Computed values

When Al4SiO8 in C2/m is calculated with LAK (remark: doubtful: it includes the strain energy of another functional's geometry), the formation energy is -3.21 eV/atom.
We ran PBEsol on Ga2Al4P3As3 in Pm and found that its formation energy is -0.45 eV/atom.
We ran LAK on BaVO2H in P4/mmm (remark: doubtful: it includes the strain energy of another functional's geometry) and found that its formation energy is -2.30 eV/atom.
We ran PET-OMAD-S (machine-learned potential) on In5As2Sb3 in R-3m and found that its formation energy is -0.02 eV/atom.
When Ba₂PbAl in R3m is calculated with PBEsol, the formation energy is -0.29 eV/atom.
When Ga₂Al₂NAs₃ in P3m1 is calculated with PBEsol+D3 (remark: doubtful: it includes the strain energy of another functional's geometry), the formation energy is -0.39 eV/atom.
We ran MS1 on ordered TaNiAl₀.₅In₀.₅ in P-4m2 and found that its formation energy is -0.20 eV/atom.
When TiC in P-6m2 is calculated with RPA@r²SCAN, the formation energy is -0.20 eV/atom. Experimentally, TiC (Fm-3m) has a formation enthalpy of -184.1 kJ/mol, or -0.954 eV/atom (298.15 K, oxygen bomb calorimetry).
When Hf₃MoC₃N in Amm2 is calculated with PET-MAD-S 1.6 (machine-learned potential), the formation energy is -1.08 eV/atom.
We ran SevenNet-0 (machine-learned potential) on CsLi₂Cl₃ in P-4m2 and found that its formation energy is -1.91 eV/atom.
We ran r2SCAN on IrRhNi₂Al₄ in R-3m and found that its formation energy is -0.85 eV/atom.
When La₃PbN₂ in I4/mmm is calculated with r2SCAN, the formation energy is -1.30 eV/atom.
We ran r²SCAN+SOC on Nb₂MoPt in P4/mmm and found that its formation energy is -0.34 eV/atom.
When SnBr₂ in Pnma is calculated with LDA (remark: doubtful: it includes the strain energy of another functional's geometry), the formation energy is -1.03 eV/atom. In experiments on SnBr2 (Pnma), the formation enthalpy is -61.4 kcal/mol (298 K).
When BaZn₂As₂ in P-3m1 is calculated with PBEsol, the formation energy is -0.65 eV/atom.
We ran r2SCAN on W5Rh in P4/mmm and found that its formation energy is 0.16 eV/atom.